Calculated properties

| compound | space group | theory | remark | mixing energy relative to Rb$_2$GeClBr$_3$ and Rb$_2$GeClI$_3$ in the Immm structure [meV per atom] |
|---|---|---|---|---|
| Br2 Cl1 Ge1 I1 Rb2 | Immm | HSE06 | doubtful: the cell and its end members may not have kept one structure | 25.55 |
| Rb2GeClI2Br | Immm | HSE06 | doubtful: the cell and its end members may not have kept one structure | -16.02 |